DFT results

- alpha-Al2O3 (R-3c), calcium substitutional on aluminum (Ca_Al), total magnetic moment 1 μB for q = 0 and 0 μB for q = -1: HISS (remark: such values missed their lab check) reorganization energy in charge state 0, from the optimized geometry of charge state -1 1.38 eV, Huang–Rhys factor on the q = 0 potential energy surface, starting from the q = -1 structure 21, ħω_eff, charge state q = 0, along the 0/-1 configuration coordinate 57 meV, reorganization energy in charge state -1, from the optimized geometry of charge state 0 1.91 eV, Huang–Rhys factor on the q = -1 potential energy surface, starting from the q = 0 structure 27, ħω_eff, charge state q = -1, along the 0/-1 configuration coordinate 65 meV
- GaN, rhenium substitutional on gallium (Re_Ga), total magnetic moment 1 μB for q = +1 and 0 μB for q = 0: HISS (remark: such values missed their lab check) reorganization energy in charge state +1, from the optimized geometry of charge state 0 0.58 eV, Huang–Rhys factor on the q = +1 potential energy surface, starting from the q = 0 structure 12, ħω_eff, charge state q = +1, along the +1/0 configuration coordinate 41 meV, reorganization energy in charge state 0, from the optimized geometry of charge state +1 0.56 eV, Huang–Rhys factor on the q = 0 potential energy surface, starting from the q = +1 structure 12, ħω_eff, charge state q = 0, along the +1/0 configuration coordinate 40 meV
- monoclinic HfO2, boron interstitial defect (B_i), total magnetic moment 0 μB for q = -1 and 1 μB for q = -2: HISS (remark: one charge is never the lowest (negative U); from an extrapolated curve; such values missed their lab check) reorganization energy in charge state -2, from the optimized geometry of charge state -1 1.52 eV, Huang–Rhys factor on the q = -2 potential energy surface, starting from the q = -1 structure 39
- alpha-quartz SiO2, palladium substitutional on silicon (Pd_Si), spin-polarized, total moment 1 μB at charge state -1 and 0 μB at charge state -2, not the lowest-energy structure but a metastable one at charge state -1: DD-r²SCAN (remark: a lower state was found; such values missed their lab check) reorganization energy in charge state -1, from the optimized geometry of charge state -2 1.26 eV, Huang–Rhys factor on the q = -1 potential energy surface, starting from the q = -2 structure 50, ħω_eff, charge state q = -1, along the -1/-2 configuration coordinate 19 meV, reorganization energy in charge state -2, from the optimized geometry of charge state -1 1.30 eV, Huang–Rhys factor on the q = -2 potential energy surface, starting from the q = -1 structure 40, ħω_eff, charge state q = -2, along the -1/-2 configuration coordinate 26 meV